Simulation summary

crystal; symmetry; system; functional; remark; result
Cs2SeCl2Br4; I4/mmm; -; hybrid DFT (HSE06); -; calculated band-gap energy 2.9 eV
ordered Sn0.5Ge0.5Sc2S4; R3m; -; PET-MAD-S 1.6 (machine-learned potential); without LO-TO splitting; highest optical phonon frequency at Γ 362 1/cm
Ta6VRu; I4/mmm; -; PET-MAD-S 1.6 (machine-learned potential); -; bulk elastic modulus 163 GPa
ZrVSb; I4/mmm; -; hybrid DFT (HSE06); -; calculated band-gap energy 0.0 eV
V2MoO6; P-31m; -; PBEsol+U; -; mean atomic volume 10 Å³/atom
TaWNbC3; P3m1; -; DFT (r2SCAN); -; "crystal density 12.51 g/cc; average nearest-neighbor distance 2.207 Å; unit cell dimension a 3.139 Å; cell parameter along the c axis 7.678 Å; average nearest-neighbor distance at the 6-coordinate Ta site 2.223 Å"
Mn3Co2IrSi6; C2/m; -; SevenNet-0 (machine-learned potential); -; formation energy per atom -0.4 eV atom⁻¹
Zr4Pt7Ge6; Im-3m; at a pressure of 10 GPa; DFT (r2SCAN); -; average DOS within approximately ±0.4 eV of the Fermi level 0.683 states/eV per atom